Simulation summary

1. CsHI₂Cl₂ (C2/m): r2SCAN meta-GGA electronic dielectric permittivity ε_el (r2SCAN meta-GGA) 3.50